Ag3Cu3Sn2 in P-6m2 by AM05 → formation energy per atom 0.03 eV atom⁻¹
PdS in P4_2/mmc by r²SCAN → formation energy per atom -0.47 eV atom⁻¹ [experiment: PdS (P42/m): formation enthalpy -75 kJ/mol]
NbTiCN in P3m1 by r²SCAN → formation energy per atom -0.96 eV atom⁻¹
TiNbC in R3m by PET-MAD-S 1.6 (machine-learned potential) → formation energy per atom -0.70 eV atom⁻¹
W2CoB2 in Immm by PET-OMat-S (machine-learned potential) → formation energy per atom -0.46 eV atom⁻¹
GaBP2 in R3m by PET-MAD-S 1.6 (machine-learned potential) → formation energy per atom -0.25 eV atom⁻¹
ordered Ga0.75Al0.25P in P-4m2 by GGA-PBEsol → formation energy per atom -0.45 eV atom⁻¹
LaLiSi in P6_3/mmc by PET-OMAD-S (machine-learned potential) → formation energy per atom -0.52 eV atom⁻¹
TiP in P6_3/mmc by GGA-PBE → formation energy per atom -1.15 eV atom⁻¹ [experiment: TiP (hexagonal, P63/mmc): formation enthalpy -283 kJ/mol (298 K)]
L12 Ni3Si by MACE-MPA-0 (machine-learned potential) → formation energy per atom -0.44 eV atom⁻¹ [experiment: formation enthalpy -0.386 eV/atom (298 K)]
VTiC in R3m by PET-MAD-S 1.6 (machine-learned potential) → formation energy per atom -0.66 eV atom⁻¹
ordered Ga0.5Al0.5As in R-3m by LAK (remark: doubtful: it includes the strain energy of another functional's geometry) → formation energy per atom 0.02 eV atom⁻¹